Calculated properties

| compound | space group | theory | result |
|---|---|---|---|
| trigonal nickel hexachlorostannate | #163 | r²SCAN+U+rVV10 | Ni–Cl nearest-neighbor distance 2.41 Å; Sn–Cl nearest-neighbor distance 2.45 Å |
| monoclinic NiP4O12 | #15 | r²SCAN+U | P–O nearest-neighbor distance 1.47 Å; Ni–O nearest-neighbor distance 1.89 Å |
| orthorhombic La3Cu4Sn2Ge2 | #71 | DFT (r2SCAN) | Cu–Cu nearest-neighbor distance 2.49 Å; Cu–Ge nearest-neighbor distance 2.51 Å; Cu–Sn nearest-neighbor distance 2.75 Å; La–Ge nearest-neighbor distance 3.13 Å; La–Cu nearest-neighbor distance 3.17 Å |
| monoclinic Ba4Bi6Se13 | #11 | r²SCAN+rVV10 | Bi–Se nearest-neighbor distance 2.72 Å; Ba–Se nearest-neighbor distance 3.13 Å |
| ThCu2In | P63/mmc | DFT (r2SCAN) | Cu–Cu nearest-neighbor distance 2.62 Å; Cu–In nearest-neighbor distance 2.80 Å; Th–Cu nearest-neighbor distance 2.97 Å |
| monoclinic BaCaAmSbO6 | #15 | DFT (r2SCAN) | Sb–O nearest-neighbor distance 1.98 Å; Am–O nearest-neighbor distance 2.25 Å; Ca–O nearest-neighbor distance 2.39 Å; Ba–O nearest-neighbor distance 2.70 Å |
| trigonal Cs3AgMg2Br9 | #164 | r²SCAN+rVV10 | Mg–Br nearest-neighbor distance 2.66 Å; Ag–Br nearest-neighbor distance 2.73 Å; Cs–Br nearest-neighbor distance 3.77 Å |
| orthorhombic Y2Ni2Pd | #71 | DFT (r2SCAN) | Ni–Ni nearest-neighbor distance 2.32 Å; Ni–Pd nearest-neighbor distance 2.66 Å; Y–Ni nearest-neighbor distance 2.81 Å |
| rhombohedral Ba6Bi2Al12O27 | #146 | DFT (r2SCAN) | Al–O nearest-neighbor distance 1.74 Å; Bi–O nearest-neighbor distance 2.18 Å; Ba–O nearest-neighbor distance 2.67 Å |
| rhombohedral YPt3Ga3 | #148 | DFT (r2SCAN) | Pt–Ga nearest-neighbor distance 2.53 Å; Y–Pt nearest-neighbor distance 2.89 Å |
| Ca2GeAs2 | Cmc21 | DFT (r2SCAN) | Ge–As nearest-neighbor distance 2.47 Å; Ca–As nearest-neighbor distance 2.98 Å |
| Sc4Ni3C5 | C2/m | DFT (r2SCAN) | C–C nearest-neighbor distance 1.35 Å; Ni–C nearest-neighbor distance 1.76 Å; Sc–C nearest-neighbor distance 2.16 Å |
| Sr3HgPtO6 | R-3c | DFT (r2SCAN) | Pt–O nearest-neighbor distance 2.04 Å; Hg–O nearest-neighbor distance 2.42 Å; Sr–O nearest-neighbor distance 2.58 Å |
| monoclinic MnO(PO4) | #15 | r²SCAN+U | P–O nearest-neighbor distance 1.53 Å; Mn–O nearest-neighbor distance 1.86 Å |
| triclinic RbTl2ZrI8 | #2 | r²SCAN+rVV10 | Zr–I nearest-neighbor distance 2.85 Å; I–I nearest-neighbor distance 3.23 Å; Tl–I nearest-neighbor distance 3.36 Å; Rb–I nearest-neighbor distance 3.92 Å |
| triclinic ZnSb2O3Br2 | #2 | r²SCAN+rVV10 | Zn–O nearest-neighbor distance 1.96 Å; Sb–O nearest-neighbor distance 2.02 Å; Zn–Br nearest-neighbor distance 2.43 Å; Sb–Br nearest-neighbor distance 2.89 Å |
| monoclinic BaPt2AlSn | #11 | DFT (r2SCAN) | Pt–Al nearest-neighbor distance 2.56 Å; Pt–Sn nearest-neighbor distance 2.68 Å; Ba–Pt nearest-neighbor distance 3.30 Å |
| orthorhombic Ag14AuBi | #38 | DFT (r2SCAN) | Ag–Ag nearest-neighbor distance 2.85 Å; Ag–Au nearest-neighbor distance 2.93 Å; Ag–Bi nearest-neighbor distance 2.94 Å |
| cubic Li2AuGa | #216 | DFT (r2SCAN) | Li–Au nearest-neighbor distance 2.67 Å; Li–Ga nearest-neighbor distance 2.67 Å; Li–Li nearest-neighbor distance 2.67 Å |
| tetragonal Pd15AuIn4 | #123 | DFT (r2SCAN) | Pd–Au nearest-neighbor distance 2.80 Å; Pd–Pd nearest-neighbor distance 2.80 Å; Pd–In nearest-neighbor distance 2.81 Å |
| monoclinic Tl3Y2PaS6 | #12 | r²SCAN+rVV10 | Pa–S nearest-neighbor distance 2.73 Å; Y–S nearest-neighbor distance 2.74 Å; Tl–S nearest-neighbor distance 3.29 Å |
| monoclinic K2Na2IrO4 | #14 | DFT (r2SCAN) | Ir–O nearest-neighbor distance 1.91 Å; Na–O nearest-neighbor distance 2.27 Å; K–O nearest-neighbor distance 2.65 Å |
| monoclinic Tl3PaPu2Te6 | #12 | r²SCAN+rVV10 | Pa–Te nearest-neighbor distance 3.10 Å; Pu–Te nearest-neighbor distance 3.18 Å; Tl–Te nearest-neighbor distance 3.43 Å |
| triclinic Pd7In2Ga2 | #2 | DFT (r2SCAN) | Pd–Ga nearest-neighbor distance 2.50 Å; Pd–In nearest-neighbor distance 2.65 Å |